Computed values

KNaIn$_{2}$I$_{3}$Br (space group Pm, #6) by SCAN (remark: doubtful: it includes the strain energy of another functional's geometry) -> energy of mixing from KNaIn2I4 and KNaIn2Br4 in the P2/m structure 6.360 meV/atom